First-principles data

Within r²SCAN, the neutral V_Cu defect in Zr3PtCu2Al3 [P31m] (27-atom simulation cell) is found to have a mean density of states in a window of roughly ±0.4 eV centred on EF of 0.563 states/eV per atom.
Within OFR2, a neutral He interstitial in Hf6InN [R-3] (32-atom cell) is found to have a mean density of states in a window of roughly ±0.4 eV centred on EF of 0.741 states/eV per atom.
The Pb_In defect in BaMgAg2In2 [P-3m1] (Pb doping level: 12.5%) was studied in PBEsol, where its mean density of states in a window of roughly ±0.4 eV centred on EF equals 0.501 states/eV per atom.
The Hf_Nb defect (3-fold site) in Nb4GaC3 [P63/mmc] (Hf doping level: 12.5%) was studied in PBEsol, where its mean density of states in a window of roughly ±0.4 eV centred on EF equals 0.259 states/eV per atom.
Within r²SCAN, Ba2FeNbO6 [P4/mmm] (remark: not the ground state) is found to have a mean density of states in a window of roughly ±0.4 eV centred on EF of 0.138 states/eV per atom, a spin polarisation of the electronic states near the Fermi level of -52.08 % and a max. atomic spin moment ms of 3.928 μB.
Within mBEEF, Mg4Ru2IrAu [C2/m] (remark: doubtful: the average over energy may be far from the value at the Fermi level itself, and can even change the other way) is found to have a mean density of states in a window of roughly ±0.4 eV centred on EF of 0.913 states/eV per atom.
The neutral Au_Rh defect (site 1 of 2) in La5Rh2Au [Fmmm] (32-atom simulation cell) was studied in HSE06, where its mean density of states in a window of roughly ±0.4 eV centred on EF equals 0.897 states/eV per atom.
Within r²SCAN, the Mn_W defect in WAs2 [C2/m] (1 out of 12) is found to have a mean density of states in a window of roughly ±0.4 eV centred on EF of 0.388 states/eV per atom, a spin polarisation of the electronic states near the Fermi level of 1.80 %, a net spin magnetic moment per cell of 3.557 μB and a max. atomic spin moment ms of 3.564 μB.
Within PBEsol, MgAl2Nb6C3 [Cm] (remark: doubtful: it relaxed to a cell whose proportions differ from the given one's by over 8%) is found to have a mean density of states in a window of roughly ±0.4 eV centred on EF of 0.389 states/eV per atom, a GH of 111.0 GPa, an E_VRH of 272.3 GPa, a frequency of the highest optical mode at Γ in the computed cell of 661.5 1/cm, a ΔE_mix vs. R3m MgNb2C and R3m AlNb2C of -1.398 meV per atom and an isotropic Poisson ratio (VRH) of 0.227.
Within HSE06, the Sr_Ba defect in Ba4Ca5 [I4/mmm] (1 out of 12) is found to have a mean density of states in a window of roughly ±0.4 eV centred on EF of 1.188 states/eV per atom.
Within PBEsol, the Pb_In defect (site 2 of 2) in CaIn2SnTe4 [P2/m] (1 out of 8) is found to have a mean density of states in a window of roughly ±0.4 eV centred on EF of 0.399 states/eV per atom.
Within PBEsol, La5Pd2Au [I4/mcm] is found to have a mean density of states in a window of roughly ±0.4 eV centred on EF of 1.119 states/eV per atom.
Within r2SCAN+SOC, the Te_As defect in CdSnGePAs [P1] (1 out of 7) is found to have a mean density of states in a window of roughly ±0.4 eV centred on EF of 0.135 states/eV per atom.
Within PBEsol, CaYIrZn [C2] is found to have a mean density of states in a window of roughly ±0.4 eV centred on EF of 0.627 states/eV per atom.
Within EV93, Ag2Zn7 [P-31m] is found to have a mean density of states in a window of roughly ±0.4 eV centred on EF of 0.285 states/eV per atom.
Within HSEsol, the Pb_Si defect in Hf2Si [I4/mcm] (1 out of 8) is found to have a mean density of states in a window of roughly ±0.4 eV centred on EF of 0.300 states/eV per atom.
The Li_Ca defect in Ca2Ru2O7 [Fd-3m] (1 out of 8) was studied in PBEsol, where its mean density of states in a window of roughly ±0.4 eV centred on EF equals 0.685 states/eV per atom.
Within HSE06, Ag substituting for Mo in Mo2C [P-31m] (1 in 18) is found to have a mean density of states in a window of roughly ±0.4 eV centred on EF of 0.425 states/eV per atom.
Within r²SCAN, Ti4CrCN4 [R3m] is found to have a mean density of states in a window of roughly ±0.4 eV centred on EF of 0.322 states/eV per atom, a spin polarisation of the electronic states near the Fermi level of -2.56 % and a max. atomic spin moment ms of 2.453 μB.
Within N12, Pb substituting for In (next to 3 Pd, 2 Pt and 6 Ti) in Ti2PtPdIn2 [P-6m2] (1 in 12) is found to have a mean density of states in a window of roughly ±0.4 eV centred on EF of 0.846 states/eV per atom.
Within r²SCAN, the As_Ni defect in Ti2Ni [Fd-3m] (1 out of 8) is found to have a mean density of states in a window of roughly ±0.4 eV centred on EF of 1.182 states/eV per atom.
Within HSE06, the neutral Cu_Rh defect (next to 4 Al and 4 Cu) in Rh4CuAl3 [Pmmm] (32-atom simulation cell) is found to have a mean density of states in a window of roughly ±0.4 eV centred on EF of 0.232 states/eV per atom.
Zr8C5N3 [R-3m] was studied in LDA, where its mean density of states in a window of roughly ±0.4 eV centred on EF equals 0.245 states/eV per atom.
Within HSE06, the Co_In defect in rocksalt InAs [Fm-3m] (1 out of 27) (remark: doubtful) is found to have a mean density of states in a window of roughly ±0.4 eV centred on EF of 0.393 states/eV per atom.
The neutral V_Ca defect (next to 6 Au, 4 Ca and 6 Si) in Ca4Au5Si3 [Cm] (36-atom simulation cell) was studied in r²SCAN, where its mean density of states in a window of roughly ±0.4 eV centred on EF equals 0.338 states/eV per atom.
MoSi2-type Ti2Pd [I4/mmm] was studied in rev-vdW-DF2, where its mean density of states in a window of roughly ±0.4 eV centred on EF equals 0.801 states/eV per atom.
A15 W3Si [Pm-3n] was studied in WC, where its mean density of states in a window of roughly ±0.4 eV centred on EF equals 0.438 states/eV per atom.
Ag2CuTiS4 [I-42m] was studied in PBEsol, where its mean density of states in a window of roughly ±0.4 eV centred on EF equals 0.536 states/eV per atom.
Within r²SCAN, the neutral V_Si defect (site 3 of 7) in TaTi7Si7Ge [Pm] (32-atom simulation cell) is found to have a mean density of states in a window of roughly ±0.4 eV centred on EF of 0.596 states/eV per atom.
Within HSE06, S substituting for C in hexagonal WC [P-6m2] (1 in 18) is found to have a mean density of states in a window of roughly ±0.4 eV centred on EF of 0.088 states/eV per atom.
The neutral Bi_i defect in La4BiAsSe2 [P2/m] (32-atom simulation cell) was studied in r2SCAN+SOC, where its mean density of states in a window of roughly ±0.4 eV centred on EF equals 0.444 states/eV per atom.
The B_Ga defect (site 4 of 6) in Ga6N3P2As [Pm] (1 out of 12) was studied in LDA, where its mean density of states in a window of roughly ±0.4 eV centred on EF equals 0.042 states/eV per atom.